Computed values

Within DFT-r2SCAN, Fe₂MgY₂ (Cmmm) is found to have a magnetic moment of 0.80 μB/atom.
Within r2SCAN+rVV10, AgNbS₄Tl₂ (Fddd) is found to have a m_e*[100] of 0.95 m_e, a m_e*[001] of 1.0 m_e and an electron effective mass along [010] of 1.3 m_e.
Within r2SCAN+U, C₂EuMnO₆ (R3̄) is found to have a computed E_g (direct) of 1.08 eV.
Within r2SCAN with spin–orbit coupling, CoIrPd (Pmmn) is found to have a magneto-crystalline anisotropy energy density K_MCA of 3.81 MJ/m³, a magnetocrystalline anisotropy energy of 0.96 meV per magnetic atom, an anisotropy field of 16 T, a hardness parameter κ of 3.56, a theoretical (BH)_max of 75 kJ/m³ and a net spin magnetization of 0.61 T.